LaCuS2 (lanthanum copper sulfide) [Pnma, orthorhombic], (100) surface, 21.5 Å thick by r2SCAN -> ionization potential 5.06 eV
Pd2SbTe3 [P-3, trigonal] by optB86b-vdW -> density of states within about 0.4 eV of the Fermi level 0.479 states/eV per atom
Sn3PtS5Se3 [Pm, monoclinic], nitrogen substitutional on sulfur (site 1 of 5), substitution level 1/10 by HSE06+D3(BJ) -> calculated widest gap near the Fermi level 1.127 eV, calculated gap between filled and empty levels 1.127 eV, net spin moment of the cell 1 μB, largest spin moment on one atom 0.608 μB
Y2MnS4 (yttrium manganese sulfide) [Cmc2_1, orthorhombic], nitrogen substitutional on sulfur (site 4 of 4), substitution level 1/16 by r²SCAN+rVV10 (remark: not the ground state; doubtful: it includes the strain energy of another functional's geometry) -> substitution energy 2.41 eV
LaCu2InO4 (lanthanum copper indium oxide) [P-3m1, trigonal], (11-20) surface, 7.2 Å thick by HSE06 -> ionization potential 4.85 eV
TiGaAl intermetallic [I4_1/amd, tetragonal] by SG4 -> volume 15.4 Å³ per atom
Ir7Zn intermetallic [Fm-3m, cubic], neutral zinc-on-iridium antisite (next to 12 Ir), supercell size: 32 atoms, chemical potential limit: Ir-rich by r²SCAN+SOC (remark: doubtful) -> defect formation energy 0.76 eV
MgLaAg intermetallic [P-62m, hexagonal] by SG4 -> density of states within about 0.4 eV of the Fermi level 0.964 states/eV per atom
Sc5Te2 [Cmcm], neutral Sc vacancy (site 2 of 5), 28-atom cell, Sc-rich by PET-OMat-S (machine-learned potential) -> defect formation energy 0.58 eV
HfRu2FeC (hafnium ruthenium iron carbide) [P4/mmm, tetragonal] by HISS -> density of states within about 0.4 eV of the Fermi level 0.134 states/eV per atom
Hf4PtAu7Al4 intermetallic [Imm2, orthorhombic], close dopant pair by PBEsol -> density of states within about 0.4 eV of the Fermi level 0.292 states/eV per atom
Ga5Al3As2Sb6 [Pm, monoclinic], neutral antimony-on-gallium antisite (site 5 of 5), calculated in a cell of 32 atoms by optB88-vdW -> calculated gap between filled and empty levels 0.000 eV
HgGa2Se2 [C2/m], (010) surface, 3.7 Å film by r2SCAN -> ionization potential 5.23 eV
Y6CoCu5 intermetallic [Immm, orthorhombic] by MACE-MPA-0 (machine-learned potential) -> lowest optical phonon at the zone centre (negative if imaginary) 43.53 cm⁻¹
NbPt2 intermetallic [I4/mmm, tetragonal], (110) surface, 4.8 Å thick by r²SCAN+rVV10+SOC (remark: doubtful: it includes the strain energy of another functional's geometry) -> surface energy 2.11 J/m²
TiPdIn intermetallic [P-62m, hexagonal] by LAK (remark: doubtful: it includes the strain energy of another functional's geometry) -> energy of formation -0.34 eV per atom
Sc3Au2CuZn3 [P31m], neutral Au vacancy, 27-atom cell, from the pure elements by HSE06 (remark: doubtful: it includes the strain energy of another functional's geometry) -> defect formation energy 1.92 eV
Hf2TiSiGe [Cm, monoclinic] by MACE-MPA-0 (machine-learned potential) -> bulk modulus 141 GPa
NbMoSe4 (niobium molybdenum selenide) [C2/m, monoclinic] by r²SCAN+D3(BJ) -> mean spacing of the layers 6.408 Å
ZrSnS2Se2 [Cm, monoclinic], bismuth substitutional on tin (5-fold site), substitution level 1/4 by r²SCAN+SOC (remark: doubtful: it includes the strain energy of another functional's geometry) -> substitution energy 1.06 eV
Ti3TaWC5 (titanium tantalum tungsten carbide) [R3m, rhombohedral] by SOGGA11 -> density of states within about 0.4 eV of the Fermi level 0.299 states/eV per atom
HfMnO4 (hafnium manganese oxide) [P2/c, monoclinic] by HISS (remark: not the ground state) -> net moment 0.50 μB per atom
Ta3V2C5 (tantalum vanadium carbide) [C2/m, monoclinic] by r2SCAN -> shortest distance between two atoms 2.074 Å
La3LuO6 (lanthanum lutetium oxide) [Pm, monoclinic], neutral vacancy on the oxygen sublattice (site 2 of 6), 30-atom supercell, referenced to the pure elements by SevenNet-l3i5+D3(BJ) (machine-learned potential) -> defect formation energy 6.73 eV